Task: estimate the r2SCAN result for stannite-type CuZn₂InSe₄.
Answer: energy offset between the first and second valence bands 0.00 eV

Task: estimate the r²SCAN+rVV10 result for Eu(NH₃)₂Cl₂ (#12).
Answer: electron effective mass 0.46 mₑ